Calculated properties

In3P2Sb in Cm, monoclinic, substitutional Zn impurity at the In site (site 6 of 6), 1 of 18 replaced
functional: rMS-RPBEl
remark: doubtful: it includes the strain energy of another functional's geometry
ΔE_sub: 0.15 eV

zinc-blende GaP in F-43m, Mo substituting for Ga, 1 in 16
functional: HSE06
remark: doubtful: it includes the strain energy of another functional's geometry
ΔE_sub: 2.70 eV

Ti3Pt in Pm-3n, cubic, substitutional Ca impurity at the Ti site, 1 of 24 replaced
functional: r²SCAN+SOC
remark: doubtful: it includes the strain energy of another functional's geometry
ΔE_sub: 2.78 eV

In5NAs3Sb in R3m, rhombohedral, substitutional Te impurity at the Sb site, 1 of 4 replaced
functional: PBEsol+D3(BJ)
remark: doubtful: it includes the strain energy of another functional's geometry
ΔE_sub: -0.40 eV